r2SCAN+rVV10 gives the reaction Ga-O + H2 → Ga-H + H-O of one molecule with one Ga-O bond in amorphous InGaZnO4 (at one 2.01 Å bond picked as typical, with the attacked Ga bonded to 5 O, and the leaving O to 2 Ga and 2 Zn at angles of 89°, 106° and 126° to the bond, at the transition state) (remark: a learned potential made the glass; other bonds change too; reducing the cations instead may be far more favourable) a QTAIM charge of the attacked Ga center of 1.87 e, a QTAIM charge of the leaving O atom of -1.26 e, a q_Bader(attacking H of the molecule) of -0.24 e and a transferred-H Bader charge of 0.23 e.

r2SCAN+rVV10 gives the reaction Ga-O + H2O → Ga-OH + H-O of one molecule with one Ga-O bond in Ga2O3 (amorphous) (for one 1.82 Å Ga–O linkage taken as typical, its attacked Ga starting with 4 bonds to O and its outgoing O with 3 to Ga at 119° and 133° to the linkage, once the molecule has reacted) (remark: a learned potential made the glass; other bonds change too; the attacked bond doesn't fully break) a QTAIM charge of the attacked Ga center of 1.98 e, a QTAIM charge of the leaving O atom of -1.31 e, a Bader charge of the oxygen from the molecule of -1.31 e and a transferred-H Bader charge of 0.65 e.